Q: What does GGA-PBE give for PtRuNi2Si4 [Pm]?
A: The avg. NN distance at the Ru site (10 neighbors) is 2.615 Å.

Task: estimate the GGA-PBEsol result for RuPtNi$_{6}$Si$_{8}$ [Pm, #6].
Answer: avg. NN distance at the Ru site (10 neighbors) 2.547 Å

Task: estimate the DFT-LDA result for WRuSi$_{4}$ [C2/m, #12].
Answer: avg. NN distance at the Ru site (10 neighbors) 2.569 Å

Task: estimate the GGA-PBE result for ordered RuPtGe0.5Si1.5 [Pm].
Answer: avg. NN distance at the Ru site (10 neighbors) 2.698 Å

Q: What does GGA-PBEsol give for RuPd2NiSi4 [Pm]?
A: The avg. NN distance at the Ru site (10 neighbors) is 2.605 Å.

Q: What does GGA-PBE give for IrRu$_{3}$Si$_{4}$ [Pm, #6]?
A: The avg. NN distance at the Ru site (10 neighbors) is 2.660 Å.